Task: estimate the HSE06 result for a Mg–Mg defect pair (Mg_Al–Mg_Al) in wurtzite AlN (charge +1, spin 3/2, about C1 symmetry, nucleus: N with 3 Al at 1.90 to 1.93 Å and 1 Mg at 2.12 Å, 3.27 Å from the atom with the most spin).
Answer: isotropic hyperfine parameter A_iso of ¹⁴N 5.10 MHz, axial part b of the ¹⁴N hyperfine interaction (A∥ = a_iso + 2b) 9.69 MHz, ¹⁴N quadrupole coupling constant e²qQ/h 4.83 MHz, asymmetry parameter η 0.02, local spin population from Voronoi analysis 0.614 electrons and s-orbital spin population in the atom's PAW sphere 0.014 electrons